DFT results

Within r²SCAN+rVV10, one He atom on free-standing monolayer 1H-MoS2 with a vacancy of one Mo and all its six S neighbours (remark: r2SCAN+rVV10 missed its lab check on the few such cases measured) is found to have a physisorption energy (negative if bound) of -0.016 eV.